Simulation summary

formula & symmetry & functional & result \\
\hline
CrLaS3 & #62 & r²SCAN & volume per atom 20 Å³ per atom \\
Cs2Po & #225 & r2SCAN+rVV10 & CBM effective mass 0.31 m0 \\
SrMg2GaSi & I4mm & r²SCAN & distance between the nearest gallium and silicon atoms 2.47 angstrom; distance between the nearest magnesium and silicon atoms 2.77 angstrom; distance between the nearest strontium and silicon atoms 3.39 angstrom \\
Mg2PdSn2 & #12 & r²SCAN & spectral reflectance R(λ) at 450 nm 60 %; spectral reflectance R(λ) at 550 nm 58 %; spectral reflectance R(λ) at 633 nm 57 %; spectral reflectance R(λ) at 650 nm 56 % \\
As2Ir2Sr & #139 & r²SCAN & incompressibility 98 GPa \\
CaNiO7P2 & #2 & r2SCAN+U & elastic stiffness C11 141 GPa; elastic stiffness C12 44.2 GPa; elastic stiffness C13 73.6 GPa; elastic stiffness C22 182 GPa; elastic stiffness C23 40.7 GPa; elastic stiffness C33 180 GPa \\
Ba2Pd & #160 & r2SCAN+rVV10 & formation energy -0.4 eV atom⁻¹ \\
Mg2InWO6 & P1 & r2SCAN+U & O 2p orbital occupancy per atom 5.1; O 2p-band center vs. VBM (occupied states) -4.19 eV \\